{"formula": "a Si dangling bond (backed by three N) with added H near the interface of Si3N4 on the polar faces of Al0.25Ga0.75N", "case": "1.0 Å into the amorphous Si3N4 from interface 2, the N face, (000-1), of Al0.25Ga0.75N against Si3N4", "xc": "hybrid DFT (HSE06)", "remark": "one site in one model; a lower structure may be missing; the defect moves or rebonds away from this site; not checked against measurements", "Eb (>0 bound) vs. interstitial H at 5.7 Å in a-Si3N4, EF = E_CBM(Al0.25Ga0.75N) [eV]": 0.67}